{"formula": "Na3Zr6N8", "sg": "P-3m1", "case": "(0001) surface", "xc": "DFT-r2SCAN", "E_surf [J m-2]": 0.4}
{"formula": "orthorhombic YPt4Cu6Au2(100) slab", "sg": "Immm, no. 71", "xc": "DFT-r2SCAN", "E_surf [J m-2]": 1.5}
{"formula": "monoclinic Sc4SiTe3(010) slab", "sg": "P2/c, no. 13", "xc": "DFT-r2SCAN", "E_surf [J m-2]": 0.6}
{"formula": "tetragonal CsW4Ni20Cu4Te4", "sg": "P4/mmm, no. 123", "xc": "r2SCAN+rVV10", "net spin moment [Bohr magnetons per atom]": 0.0}